Simulation summary

elemental selenium (Pm-3m, no. 221)
functional: PBE+D3(BJ)
density of states within about 0.2 eV of the Fermi level: 0.502 states/eV per atom
mean Fermi velocity: 15.70 10⁵ m/s

C15 Ir2Y (Fd-3m, no. 227), +0.5% equibiaxial strain in (001)
functional: GGA-PBEsol
density of states within about 0.2 eV of the Fermi level: 0.597 states/eV per atom
energy relative to the unstrained cell: 0.786 meV/atom
mean in-plane stress, positive in tension: 1.482 GPa

SnCdTe2 (P4mm, no. 99)
functional: LAK
density of states within about 0.2 eV of the Fermi level: 0.242 states/eV per atom
mean Fermi velocity: 5.432 10⁵ m/s

NbHfSrBaO6 (F-43m, no. 216)
functional: r²SCAN+rVV10
density of states within about 0.2 eV of the Fermi level: 0.236 states/eV per atom